{"formula": "AsS₂", "sg": "C2, no. 5", "xc": "r²SCAN+rVV10", "theoretical density [g/cc]": 3.28, "formation energy with respect to competing phases [meV per atom]": 16, "atomization energy per atom [eV/atom]": 3.20}
{"formula": "NbSbO4", "sg": "Pbcn", "xc": "DD-r²SCANH with spin-orbit coupling", "E_g^dir − E_g (DD-r2SCANH) [eV]": 0.00}
{"formula": "In₇Ga₈Al₁₆WO₄₈", "sg": "C2, no. 5", "xc": "r2SCAN", "V/N [A^3/atom]": 11.6}
{"formula": "Ti4WC5", "sg": "I4/m", "xc": "r2SCAN", "magnetic moment [μB per atom]": 0.00}
{"formula": "TiPd3In", "sg": "P4/mmm", "case": "(110) surface", "xc": "r2SCAN", "remark": "on (110), next to Ti", "r2SCAN dissociative adsorption energy of H₂O (adjacent fragments) [eV]": -2.83}
{"formula": "C₄N₅S₃", "sg": "P2₁/c, no. 14", "xc": "HSE06", "calculated min. direct gap [eV]": 0.59}
{"formula": "Cu₅Au₃ intermetallic", "sg": "Cmmm, no. 65", "case": "(111)-oriented surface", "xc": "RPBE", "work function φ [eV]": 4.51}
{"formula": "pyrochlore Lu₂Ge₂O₇", "sg": "Fd3̄m, no. 227", "xc": "r²SCAN+rVV10", "compression modulus [GPa]": 231}
{"formula": "Ruddlesden–Popper Ca₃Mn₂O₇", "sg": "Cmc2₁, no. 36", "xc": "r2SCAN", "elongation of the Wulff shape": 1.06, "proportion of the equilibrium particle surface occupied by the dominant facet type [%]": 40}
{"formula": "SiO₂", "sg": "Cm, no. 8", "xc": "r2SCAN", "magnetic moment [μB per atom]": 0.00}
{"formula": "Ba₃Al₂P₄ (barium aluminum phosphide)", "sg": "Pnma, no. 62", "xc": "r²SCAN+rVV10", "magnetic moment [μB per atom]": 0.00}
{"formula": "Sr₃Mg₂In₉ intermetallic", "sg": "Immm, no. 71", "case": "(011)-oriented surface", "xc": "r2SCAN", "surface energy [J/m2]": 0.61}
{"formula": "ordered EuCd₀.₅Zn₀.₅", "sg": "P4/mmm, no. 123", "xc": "r²SCAN+rVV10", "G [GPa]": 25, "modulus of elasticity in tension [GPa]": 61}
{"formula": "BaPd₂Zn₂ intermetallic", "sg": "Fddd, no. 70", "xc": "r2SCAN", "theoretical density [g/cc]": 7.12, "formation energy with respect to competing phases [meV per atom]": 34, "atomization energy per atom [eV/atom]": 3.18, "D(E_F) [per eV per atom]": 0.37}
{"formula": "Au₂InAlO₄ (gold indium aluminum oxide)", "sg": "P3̄m1, no. 164", "xc": "r2SCAN", "G [GPa]": 48, "modulus of elasticity in tension [GPa]": 130}
{"formula": "Ta₂VC₃ (tantalum vanadium carbide)", "sg": "C2/m, no. 12", "xc": "PBEsol", "magnetic moment [μB per atom]": 0.00}
{"formula": "Mn₃Si (manganese silicide)", "sg": "I4mm, no. 107", "xc": "r2SCAN", "maximum local moment m_max [μB]": 3.16, "spontaneous magnetization [T]": 0.00, "magnitude of the spin polarisation of the Fermi-level density of states [%]": 0.00, "observed": "Mn3Si (D0_3, Fm-3m): ordered moment 1.72 μB (for Mn, 4.2 K, C site)"}
{"formula": "NiGeSb", "sg": "P2₁/c, no. 14", "xc": "r2SCAN", "remark": "on (100)", "PZC (r2SCAN) [V]": 0.06, "area-specific electrochemical double-layer capacitance at the r2SCAN level [μF/cm²]": 14.8}
{"formula": "stannite-type Cu₂ZnGeS₄", "xc": "a search for surface states (r²SCAN)", "calculated extent of unoccupied surface states into the band gap [eV]": 0.00, "calculated extent of occupied surface states into the band gap [eV]": 0.00, "calculated total in-gap energy width of surface states [eV]": 0.00}
{"formula": "Th₂Co₂Tl intermetallic", "sg": "P4/mbm, no. 127", "xc": "r2SCAN", "heat of formation [eV/atom]": -0.15}
{"formula": "Ba₃Lu₂O₆ (barium lutetium oxide)", "sg": "I4/mmm, no. 139", "xc": "a fit to the RPA's screening (on r²SCAN's bands)", "screening wave vector [Å⁻¹]": 1.37}
{"formula": "B2 NiAl", "sg": "Pm-3m", "case": "(110) surface", "xc": "r2SCAN", "adsorption energy E_ads of O at the r2SCAN level [eV]": -0.68, "adsorption energy E_ads of C at the r2SCAN level [eV]": 2.44, "difference in adsorption energies (C minus O) at the r²SCAN level [eV]": 3.12}
{"formula": "Ga2GeSe", "sg": "I-42d", "xc": "r²SCAN+rVV10", "magnetic moment [μB per atom]": 0.00}
{"formula": "Co₃MnO₈ (cobalt manganese oxide)", "sg": "P6₃mc, no. 186", "xc": "HSE06", "calculated bandgap [eV]": 2.17}